Calculated properties

monoclinic HfO2 (P21/c), La on Hf's site next to Sn on Hf's site, charge 0, spin 1/2, about C1 symmetry, nucleus: Sn with 6 O at 2.00 to 2.13 Å, part of the defect, 2.79 Å from the atom with the most spin | r2SCAN on HSE06 geometries | net spin on the atom (in its Voronoi cell) -0.004 electrons
3C-SiC, Ni dopant on a Si site, 3C polytype, charge 0, spin 1, about Cs symmetry, nucleus: C with 3 Si at 1.86 to 1.89 Å and 1 Ni at 1.95 Å, 1.95 Å from the atom with the most spin | r2SCAN on HSE06 geometries | net spin on the atom (in its Voronoi cell) 0.172 electrons